DFT results

Formula, Space group, Case, Theory, Density of states within about 0.4 eV of the Fermi level [states/eV per atom]
TiTaSi2, P-6m2, "neutral Si vacancy, cell size N_atoms = 36", r²SCAN, 0.535